Task: estimate the a search for surface states (r²SCAN+rVV10) result for Cd<sub>4</sub>Te<sub>3</sub>Se in No. 25 (remark: may differ on a face or cut of like energy).
Answer: calculated semilocal surface band gap 0.98 eV

Q: What does a search for surface states (r²SCAN) give for rock-salt CaO in Fm-3m?
A: The calculated semilocal surface band gap is 3.50 eV.

Task: estimate the a search for surface states (r²SCAN) result for cadmium silicon arsenide in No. 29 (remark: may differ on a face or cut of like energy).
Answer: calculated semilocal surface band gap 1.04 eV

Q: What does a search for surface states (r²SCAN) give for AgGaSi3H2Br3 in P-1?
A: The calculated semilocal surface band gap is 2.23 eV.

Q: What does a search for surface states (r²SCAN+rVV10) give for MgZnSi<sub>2</sub>As<sub>4</sub> in No. 82 (remark: may differ on a face or cut of like energy)?
A: The calculated semilocal surface band gap is 0.83 eV.